Calculated properties

Q: What does DFT-r2SCAN give for LiCuMg₃S₄ in R3m?
A: The ε∞ (r2SCAN) is 5.38.

Task: estimate the DFT-r2SCAN result for Li₂Mg₅S₆ in P4₂/nmc.
Answer: ε∞ (r2SCAN) 3.75

Q: What does DFT-r2SCAN give for Li₃Zn₂Be₈B₃O₁₆ in P4̄?
A: The ε∞ (r2SCAN) is 3.05.